Computed values

Formula & Space group & Case & Theory & Result & expt. \\
\hline
AgIn$_{5}$S$_{4}$Se$_{4}$ & P-42m & - & hybrid DFT (HSE06) & theoretical widest gap near the Fermi level 1.207 eV; theoretical gap between filled and empty levels 1.207 eV & - \\
Sc$_{7}$AlN$_{8}$ & Pmmm & - & DFT (r2SCAN) & theoretical widest gap near the Fermi level 0.453 eV; theoretical gap between filled and empty levels 0.453 eV & - \\
HfAsO$_{4}$F & C2/m & neutral native arsenic interstitial, 28-site supercell & B3LYP & theoretical widest gap near the Fermi level 2.176 eV; theoretical gap between filled and empty levels 2.176 eV; net spin moment of the cell 1 μB; largest spin moment on one atom 0.203 μB & - \\
dimagnesium silicate (Mg$_{2}$SiO$_{4}$) & Cmc2$_{1}$ & hydrogen-on-oxygen substitution (site 1 of 4), 1 out of 24 & DFT (LDA) & theoretical widest gap near the Fermi level 3.961 eV; theoretical gap between filled and empty levels 0.124 eV & undoped Mg2SiO4 (forsterite, Pnma): optical gap = 7.5 eV (single crystal, onset of absorption, possibly excitonic, band gap may be higher, optical transmission) \\
Cu$_{2}$InAlSSe$_{3}$ & P1 & bromine-on-sulfur substitution, 1 out of 4 & optB88-vdW & theoretical widest gap near the Fermi level 0.304 eV; theoretical gap between filled and empty levels 0.000 eV & - \\
Sr$_{2}$CdO$_{3}$ & Imm2 & mercury-on-cadmium substitution, 1 out of 5 & B1WC & theoretical widest gap near the Fermi level 2.513 eV; theoretical gap between filled and empty levels 2.513 eV & - \\
LiB$_{6}$C & Amm2 & - & DD-RSH-CAM & theoretical widest gap near the Fermi level 2.321 eV; theoretical gap between filled and empty levels 2.321 eV & - \\
CdZn3S3Se & P3m1 & neutral Cd-on-Zn antisite (next to 1 S and 3 Se), 32-atom cell & LAK & theoretical widest gap near the Fermi level 2.157 eV; theoretical gap between filled and empty levels 2.157 eV & - \\
Hf$_{2}$SnGeO$_{8}$ & Cmm2 & - & hybrid DFT (HSE06) & theoretical widest gap near the Fermi level 4.365 eV; theoretical gap between filled and empty levels 4.365 eV & - \\
SnGe$_{4}$SiN$_{8}$ & I-4 & indium-on-germanium substitution, 1 out of 8 & rVV10 & theoretical widest gap near the Fermi level 1.076 eV; theoretical gap between filled and empty levels 0.084 eV & - \\
TiVMo$_{2}$O$_{10}$ & P4 & tantalum-on-molybdenum substitution, 1 out of 4 & N12 & theoretical widest gap near the Fermi level 1.110 eV; theoretical gap between filled and empty levels 0.000 eV & - \\
Li2MnF5 & C2/c & neutral F vacancy (next to 2 Li and 2 Mn), 32-atom cell & DFT-PBEsol & theoretical widest gap near the Fermi level 0.973 eV; theoretical gap between filled and empty levels 0.000 eV & - \\
Cd$_{2}$HgSe$_{2}$Te & Cm & - & hybrid DFT (HSE06) & theoretical widest gap near the Fermi level 0.768 eV; theoretical gap between filled and empty levels 0.768 eV & - \\
dicalcium germanate (Ca$_{2}$GeO$_{4}$) & Fddd & tin-on-germanium substitution, 1 out of 4 & DFT (LDA) & theoretical widest gap near the Fermi level 3.127 eV; theoretical gap between filled and empty levels 3.127 eV & - \\
KAuTe$_{2}$ & P4/mbm & - & evGW0@r2SCAN & theoretical widest gap near the Fermi level 1.850 eV; theoretical gap between filled and empty levels 1.850 eV & - \\
Ga$_{4}$Se$_{3}$Te$_{3}$ & Cm & neutral selenium antisite on the tellurium site (site 2 of 3), 30-site supercell & hybrid DFT (HSE06) & theoretical widest gap near the Fermi level 1.596 eV; theoretical gap between filled and empty levels 1.596 eV & - \\
MgYGaS4 & Imma & neutral Mg-on-Ga antisite, 28-atom cell & hybrid DFT (HSE06) & theoretical widest gap near the Fermi level 1.601 eV; theoretical gap between filled and empty levels 0.000 eV & - \\
PdTl$_{2}$Cl$_{6}$ & Fm-3m & aluminum-on-thallium substitution, 1 out of 8 & rev-vdW-DF2 & theoretical widest gap near the Fermi level 0.377 eV; theoretical gap between filled and empty levels 0.377 eV & - \\
GaSH & P1 & cadmium-on-gallium substitution (site 2 of 2), 1 out of 8 & HSE06+D3(BJ) & theoretical widest gap near the Fermi level 1.613 eV; theoretical gap between filled and empty levels 0.596 eV; net spin moment of the cell 1 μB; largest spin moment on one atom 0.115 μB & - \\
AlBrI$_{2}$ & Cm & neutral iodine vacancy defect (2-fold site), 36-site supercell & optPBE-vdW & theoretical widest gap near the Fermi level 1.331 eV; theoretical gap between filled and empty levels 0.105 eV & - \\
oxovanadium(V) phosphate (VPO$_{5}$) & - & nanosheet & hybrid DFT (HSE06) & theoretical widest gap near the Fermi level 3.332 eV; theoretical gap between filled and empty levels 3.332 eV & - \\
Sc$_{2}$CrH$_{6}$ & Fm-3m & - & hybrid DFT (HSE06) & theoretical widest gap near the Fermi level 1.435 eV; theoretical gap between filled and empty levels 1.435 eV & - \\
In$_{4}$GaAl$_{3}$Sb$_{8}$ & R3m & cadmium-on-indium substitution (site 1 of 2), 1 out of 8 & hybrid DFT (HSE06) & theoretical widest gap near the Fermi level 0.489 eV; theoretical gap between filled and empty levels 0.000 eV & - \\
ordered MoS₀.₅Se₀.₅Te & - & selenium-site chlorine in a sheet, 1 in every 6 substituted & DFT (LDA) & theoretical widest gap near the Fermi level 1.101 eV; theoretical gap between filled and empty levels 0.000 eV & - \\